First-principles data

| Crystal | Space group | Case | Method | Refractive index at 405 nm, if that lies below the direct gap | Birefringence at 405 nm, if that lies below the direct gap |
|---|---|---|---|---|---|
| titanium dioxide (TiO₂) | No. 60 | gap: HSE06, wavelength: 405, thickness: 500 | r2SCAN with independent particles and HSE06's gap, at 405 nm | 2.70 | 0.124 |